Calculated properties

diamond cubic Si, (Li_i + Pt_Si) complex, charge -1, spin 1, about Cs symmetry, nucleus: Pt with 4 Si at 2.32 to 2.35 Å and 1 Li at 2.45 Å, part of the defect and with the most spin | r2SCAN on HSE06 geometries (remark: transition-metal guests' couplings missed their lab check; the ground state is unsure; sensitive to the k-mesh; rough, as it's sensitive to the k-mesh; the orbital term is left out, and may be large; in a test radical the isotropic part was over 25% off the all-electron value) | ¹⁹⁵Pt dipolar hyperfine constant A_dip (A_∥ = A_iso + 2A_dip) -108 MHz